Simulation summary

r²SCAN predicts that strontium calcium sulfide (Sr2CaS3) (P-3m1) (remark: without LO-TO splitting) has a highest-frequency Γ mode without LO–TO splitting of 293 cm⁻¹. GAM predicts that PbPdPt2O6 (Cmmm) (remark: without LO-TO splitting) has a highest-frequency Γ mode without LO–TO splitting of 525 cm⁻¹. GGA-PBEsol predicts that D022 niobium trialuminide (uniaxial strain ε = -1% along [100]) (remark: without LO-TO splitting) has a highest-frequency Γ mode without LO–TO splitting of 364 cm⁻¹. PET-OMat-S (machine-learned potential) predicts that BaFCl (P4/nmm) (at the lattice parameters of EuFCl) (remark: without LO-TO splitting) has a highest-frequency Γ mode without LO–TO splitting of 342 cm⁻¹. r2SCAN+D3(BJ) predicts that cadmium scandium indium oxide (Cd2Sc3InO8) (R-3m) (remark: without LO-TO splitting) has a highest-frequency Γ mode without LO–TO splitting of 636 cm⁻¹. PET-OMat-S (machine-learned potential) gives calcium ruthenium zinc boride (CaRu2Zn2B) (P4/mmm) (remark: without LO-TO splitting) a highest-frequency Γ mode without LO–TO splitting of 510 cm⁻¹. PET-MAD-S 1.6+D3(BJ) (machine-learned potential) predicts that Li5PS (P4/mmm) (remark: without LO-TO splitting) has a highest-frequency Γ mode without LO–TO splitting of 506 cm⁻¹. optB88-vdW predicts that CoAl2 intermetallic (Fm-3m) (remark: without LO-TO splitting) has a highest-frequency Γ mode without LO–TO splitting of 317 cm⁻¹.